First-principles data

r2SCAN+rVV10 gives the reaction O-H* + Mo(NtBu)2(NMe2)2 → O-Mo(NtBu)(NHtBu)(NMe2)2* (Mo(NtBu)2(NMe2)2 = bis(tert-butylimido)bis(dimethylamido)molybdenum) on amorphous HfO₂ with 6.7 OH/nm² (2.39 nm² of surface per supercell) (remark: one patch of a glass that a learned potential made) a H–N separation at the saddle point for the bond that forms of 1.28 Å, a Mo–O separation at the saddle point for the bond that forms of 2.10 Å, a d_TS(O–H) of the bond cleaved in the reaction of 1.25 Å and a lower bound for the imaginary normal-mode frequency of the first-order saddle point of 1054 cm^-1.
transition-state theory on rev-vdW-DF2//r2SCAN+rVV10 gives tricarbonyl(trimethylenemethane)ruthenium adsorbed on a full inhibitor layer of phenylphosphonic acid (bound by PhPO3H2 → PC6H6O3* + ½ H2; 1.9 per nm²) on bare (0001) face of ruthenium (1.57 nm² of surface per supercell) (remark: not checked against measurements; with estimated vibrations) a log10 of the rate constant for non-dissociative desorption in s⁻¹ at 150 °C of 12.4.